Task: estimate the r2SCAN and r2SCAN+rVV10 result for Cd3SeS2 [Fdd2] (remark: signs depend on the cell's orientation).
Answer: electrons' part of the Pockels coefficient (r42) -2.31 pm/V, electrons' part of the Pockels coefficient (r23) -2.32 pm/V, electrons' part of the Pockels coefficient (r51) 2.30 pm/V, electrons' part of the Pockels coefficient (r13) 2.30 pm/V and electrons' part of the Pockels coefficient (r33) 0.00 pm/V

Q: What does r2SCAN and r2SCAN+rVV10 give for HgBeTe2 [Pmc2_1, no. 26] (remark: signs depend on the cell's orientation)?
A: The electrons' part of the Pockels coefficient (r33) is -5.11 pm/V, the electrons' part of the Pockels coefficient (r23) is 2.59 pm/V, the electrons' part of the Pockels coefficient (r51) is 1.91 pm/V, the electrons' part of the Pockels coefficient (r42) is 2.62 pm/V and the electrons' part of the Pockels coefficient (r13) is 2.03 pm/V.

Q: What does r²SCAN give for ScTaO4 [Pnc2, no. 30] (remark: signs depend on the cell's orientation)?
A: The electrons' part of the Pockels coefficient (r33) is 0.34 pm/V, the electrons' part of the Pockels coefficient (r42) is 0.51 pm/V, the electrons' part of the Pockels coefficient (r23) is 0.48 pm/V, the electrons' part of the Pockels coefficient (r13) is 0.34 pm/V and the electrons' part of the Pockels coefficient (r51) is 0.37 pm/V.

Task: estimate the r²SCAN result for Sr2TaN3 [Cmc2_1, no. 36] (remark: signs depend on the cell's orientation).
Answer: electrons' part of the Pockels coefficient (r33) 1.85 pm/V, electrons' part of the Pockels coefficient (r23) -0.88 pm/V, electrons' part of the Pockels coefficient (r42) -0.86 pm/V, electrons' part of the Pockels coefficient (r13) -0.34 pm/V and electrons' part of the Pockels coefficient (r51) -0.34 pm/V